{"compound": "RuAl", "space_group": "Pm-3m, no. 221", "system": "atomic Cl_ads on the (110) face, Cl at the step of the unreconstructed (5 4 -1) vicinal (step line [1-11], 10.9 Å terraces, 10.3 Å of step per Cl), neighbours 1 edge Al and 1 edge Ru", "method": "GGA-PBEsol", "remark": "converged only to about 0.04 eV", "ΔΦ relative to the clean surface [eV]": 0.15}